[r2SCAN meta-GGA] bytízite (Cu3SbSe3): splitting of the top two valence bands = 0.16 eV
[HSE06 hybrid DFT] tetragonal CoNi4Cu (No. 123): calculated VBM–CBM gap = 0.00 eV